Computed values

| Crystal | Space group | Method | Result |
|---|---|---|---|
| Ca₂RhAgGa | Imm2 | MACE-MPA-0 (machine-learned potential) | Hill-averaged shear modulus GH 23.81 GPa; aggregate Young's modulus Y (VRH) 61.91 GPa; Poisson's ratio (Hill) 0.300; polycrystalline longitudinal elastic wave velocity vl 3.965 km/s; aggregate shear-wave velocity VS 2.118 km/s; ΘD (elastic) 249.2 K |
| CuAu₂PdIn | P3m1 | SevenNet-0 (machine-learned potential) | Hill-averaged shear modulus GH 12.64 GPa; aggregate Young's modulus Y (VRH) 36.45 GPa; C11 130.8 GPa; C12 109.1 GPa; C13 77.33 GPa; C33 157.6 GPa |
| Li3YAs2 | P-3m1 | PET-OMat-S (machine-learned potential) | Hill-averaged shear modulus GH 44.61 GPa; aggregate Young's modulus Y (VRH) 105.9 GPa; C11 123.7 GPa; C12 25.29 GPa; C13 23.77 GPa; C33 114.2 GPa |
| Al₂Se₂S | Cm | HSE06+D3(BJ) | Hill-averaged shear modulus GH 28.47 GPa; aggregate Young's modulus Y (VRH) 71.46 GPa; maximum zone-centre phonon frequency ω_max of the modelled cell 520.1 cm⁻¹; Al₂Se₃–Al₂S₃ mixing energy (P3m1 endmembers as reference) 5.452 meV per atom; Poisson's ratio (Hill) 0.255 |